Task: estimate the r2SCAN+rVV10 result for a neutral Si atom on As's site in clean (111)A surface of GaAs with 2×2 reconstruction (surface cell area 1.66 nm²) (remark: this method missed its lab check; a carrier lies partly on the slab's underside).
Answer: ΔE_seg(6→2, 4-fold site), negative = favourable -0.07 eV, energy of segregation from the sixth to the second atomic layer at a threefold site, negative when favourable 0.11 eV and E_seg, 6th → 4th layer (negative if favorable) -0.03 eV

Task: estimate the LAK on r2SCAN geometries result for an O atom (bonded to 1 In and 2 Ga; 3.20 Å from the defect) (the lower in coupling of 2 such) at an O vacancy (charge 0; the missing O was bonded to 3 Ga; nearest metals Ga at 1.4 Å, Ga at 1.6 Å, Ga at 2.8 Å, Ga at 3.2 Å and Ga at 3.4 Å) in amorphous oxide of In and Ga in the atomic ratio 1:5 (remark: such values missed their lab check; a learned potential made the glass).
Answer: nuclear quadrupole coupling constant C_Q of ¹⁷O 4.08 MHz